First-principles data

formula & space group & method & remark & enthalpy of mixing ΔH$_{mix}$ from the Cm end members Ge$_{2}$BiSbTe$_{5}$ and Ge$_{2}$BiSbSe$_{5}$ [meV atom⁻¹] \\
\hline
Ge2BiSbTe4Se & Cm & r²SCANh & doubtful: it includes the strain energy of another functional's geometry & -0.852 \\